DFT results

formula; system; theory; remark; quadrupole coupling C_Q of ⁷¹Ga [MHz]; field-gradient asymmetry η
amorphous oxide of Ga and Zn in the atomic ratio 2:1; "Ga atom (with a share of the trapped electrons; neighbours O at 1.86, 1.87 and 2.05 Å; nearest metal Zn at 2.40 Å; 2.12 Å from the defect) at an O vacancy with one H 2.5 Å away (charge -1; as H on metal; the missing O was bonded to 2 Ga and 2 Zn; the metals nearest to the vacant site are Zn at 1.6 Å, Ga at 2.1 Å, Ga at 2.2 Å, Zn at 2.4 Å and Ga at 3.6 Å)"; HSE06 on r²SCAN geometries; "such values missed their lab check; a learned potential made the glass; metals trap two of the electrons"; 34.8; 0.51